Computed values

Within RPBE on rescaled rev-vdW-DF2 geometries, inward diffusion of N at the Al-terminated γ-TiAl(110) surface (indices of the four-atom cell, the most weakly bound atom of an adsorbed layer of 4.4 N atoms/nm² (3 per cell), with the others left on the surface, from its most stable site up to 2.15 Å deep to that 2.15 to 5 Å deep) (remark: not checked against measurements; the shallow and deep sites lie at nearly one depth) is found to have an overall barrier (without zero-point energy) of 2.00 eV.

Within HSE06 on r2SCAN geometries, an O atom (bonded to 2 In and 1 Ga; 3.77 Å from the defect) at an O vacancy holding two H (charge 0; as two H on metals; the missing O was bonded to 3 In and 1 Ga; nearest metals Ga at 2.1 Å, In at 2.2 Å, In at 2.2 Å, In at 2.3 Å and In at 3.6 Å) in amorphous In-Ga oxide (In:Ga = 3:1) (remark: such values missed their lab check; a learned potential made the glass) is found to have a quadrupole coupling C_Q of ¹⁷O of 6.55 MHz.

Ge on Si's site next to N on Si's site in diamond cubic Si (Fd-3m) (net spin 1 μB at charge 0 and 0 μB at charge -1) was studied in DFT-HSE06 (remark: from an extrapolated curve; such barriers missed their lab check, and real ones can be far lower), where its classical capture barrier from the configuration-coordinate curves (hole capture at charge -1) equals 0.25 eV.

Within transition-state theory on PBE0-D3(BJ) on r2SCAN+rVV10 geometries, one HF molecule in amorphous-phase As2Se3 (remark: not checked against measurements; a learned potential made the glass; may hold only below about 10^3 Pa; uncertain by an order of magnitude or more; a real film may be far more permeable; in some cells a lower path may be missing, or the gas only turns or shifts at the saddle) is found to have a log10 of the permeability in mol/(m s Pa) (dilute gas, 25 °C, median over 5 cells) of -19.4.

the SiCl3–Cl bond-breaking step SiCl4* → SiCl3* + Cl* on Si-terminated Mo3Si(110) with 3.0 CO nm⁻² preadsorbed (1.35 nm² cell) was studied in harmonic transition-state theory on r2SCAN+rVV10//rev-vdW-DF2 (remark: the same calculation in rev-vdW-DF2 missed its lab check on clean surfaces' barriers; DFT didn't follow the whole path; may be too fast, as any rise to the separated fragments isn't counted), where its log10 of the forward rate constant in s⁻¹ (200 °C) equals 7.4, its log10 of the forward rate constant in s⁻¹ (300 °C) equals 8.2 and its log10 of the forward rate constant in s⁻¹ (400 °C) equals 8.8.

A pair made of a Ba-for-Hf substitution and a W-for-Hf substitution in m-HfO2 (charge -1, spin 1/2, about C1 symmetry, nucleus: Hf with 7 O at 2.04 to 2.30 Å, 3.4 Å from the atom with the most spin) was studied in r2SCAN on HSE06 geometries (remark: hardly checked against measurements for such a metal; the isotropic part lacks core polarization), where its isotropic ¹⁷⁷Hf hyperfine coupling a equals 26.0 MHz and its axial ¹⁷⁷Hf hyperfine coupling b (A∥ = a + 2b) equals 0.95 MHz.

An N atom (bonded to 2 Si at 1.74 to 1.75 Å and 1 Ga at 1.96 Å; 0.0 Å from the defect's centre; 1.3 Å into the amorphous Si3N4 from the interface at the metal face (0001) of Al0.25Ga0.75N) at an N dangling bond (backed by two Si and one Ga) (charge 0; spin moment 1 μB; 1.3 Å into the amorphous Si3N4 from the interface at the metal face (0001) of Al0.25Ga0.75N) in a stack of Si3N4 on the polar faces of Al0.25Ga0.75N was studied in r2SCAN ΔSCF on HSE06 geometries (remark: atoms' shifts narrowly missed their lab check; one small model of the interface; the mean of any spin-split line; the carrier is trapped on other atoms nearby), where its core-level N 1s binding-energy shift (relative to the same atom without the defect) equals -1.80 eV.

the nitrogen-vacancy–hydrogen complex near the interface of SiO2-capped GaN(1-100) (0.5 Å into the GaN from interface 1) was studied in HISS (remark: one site in one model; the defect moves or rebonds away from this site; includes a wider rearrangement of the stack; its depth differs with its charge; not checked against measurements), where its binding energy (positive if bound) relative to a free H atom (Fermi level at mid-gap of GaN) equals 2.84 eV.

Within r2SCAN+rVV10, the short-circuited Ru(0001)/Pca2_1-HfO2(111)/Ru(0001) heterostructure (6 cation planes thick, hcp Ru strained to fit the film, abrupt single-domain model, polarization counted from cubic fluorite, with 1/2 O added for each outermost cation at its top interface, polarized away from the top interface) (remark: not checked against measurements; includes any change in the interface's reconstruction) is found to have an energy change from the stoichiometric interface (relative to O2 at 0 K, uncorrected) of -2.63 eV per O added.

SiH2(NHtBu)2 adsorbed on bare Ti(0001) (coverage 0.64 per nm², reacted: split into SiC8H21N2 (on Ti) and H (on Ti), 1 Si-H bond opened) was studied in vdW-DF2 (remark: the same calculation in r2SCAN+rVV10 missed its lab check; other products may be lower), where its reactive adsorption energy from the gas (negative if exothermic) equals -2.75 eV.

An O atom (neighbours In at 2.17 Å (which has 5 O), In at 2.19 Å (6 O), In at 2.26 Å (5 O), In at 2.28 Å (5 O)) in amorphous In-Zn-O with In:Zn = 5:1 (defect-free, quenched sample 1, 1 eV broadening, energy scale calibrated to ZnO's measured peak) was studied in r2SCAN with a full core hole (remark: not checked against measurements; a learned potential made the glass), where its peak cross-section of the O K-edge absorption (1st of 4 peaks) equals 1.16 Mb, its peak cross-section of the O K-edge absorption (2nd of 4 peaks) equals 0.65 Mb, its peak cross-section of the O K-edge absorption (3rd of 4 peaks) equals 0.76 Mb and its peak cross-section of the O K-edge absorption (4th of 4 peaks) equals 0.36 Mb.

One impact of a neutral 5 eV O atom on rearranged form of amorphous Si3N4 with F and NH (incident along the normal, on a line that passes 1.77 Å from H 0.7 Å above the top and 1.30 Å from N at the top, slab at 0 K) was studied in DFT-r2SCAN (remark: not checked against measurements; one trajectory, not a mean; a learned potential made the glass), where its lasting energy change (of the relaxed slab holding the O and whatever left it, at rest, over the untouched slab and the free projectile) equals -1.04 eV.